{"compound": "Y4CSn2", "space_group": "I4/mmm", "system": "(1 0 0) slab, 4.7 Å thick film", "method": "HSE", "calculated E_g (direct) [eV]": 0.623}